Simulation summary

rVV10 gives a nanosheet of 1T-chromium ditelluride (2 monolayers) a mean distance to the nearest neighbour of 2.724 Å, a height between the outermost atoms of 9.431 Å and a mean spacing of the layers of 6.232 Å.
PBEsol gives the Fe2 Se1 Te1 (11-20) surface [R-3m, No. 166] (7.3 Å slab) (remark: doubtful) a mean distance to the nearest neighbour of 2.353 Å, a distance between the film's outermost nuclei of 6.210 Å and a shortest distance between two atoms of 2.256 Å.